Computed values

According to DFT-r2SCAN, rock-salt ZrN(100) surface [Fm3̄m] has a non-dissociative H₂O adsorption energy with the r2SCAN functional of -0.66 eV.
According to DFT (LDA), Y20MnSi11 [Amm2] has a density ρ of 4.81 g cm⁻³, an E_hull (compound itself excluded from the hull) of 43 meV/atom and a D(E_F) of 0.64 per eV per atom.
According to DFT-r2SCAN, ZrNbPd₆ [P4/mmm] has a net spin moment of 0.14 μB per atom.
At the DFT-r2SCAN level, V(Cu) (q = 0) in LaPtCuSn₂ [P2₁/m] shows a change in net spin moment caused by a single vacancy of 0.00 Bohr magnetons.
At the derived from HSE06, and from the study of doping limits (r2SCAN, against HSE06's band edges) level, ordered Ga₀.₂Al₀.₈Sb [Imm2] shows a width of the Fermi-level window between the doping limits of 2.13 eV.
According to r2SCAN+rVV10, the (011) surface of Sc5Ga2Sb [Cmcm] has a work function of 3.46 eV.
At the DFT-r2SCAN level, SmNi₂Sn₂(101) surface [P2₁/m] (without spin polarization) shows a surface energy per unit area of 1.25 J m⁻².
According to PET-MAD, on structures that it relaxed and DFT didn't, Mn₂Co₃Al(010) surface [Cmmm] (remark: on the MnCo side of (010), next to Co and Mn) has a dissociation barrier of adsorbed N₂ (MLIP, on MLIP-relaxed structures) of 0.55 eV and a co-adsorption energy of neighbouring N₂ fragments from a machine-learning interatomic potential at its own optimised geometries of -2.41 eV.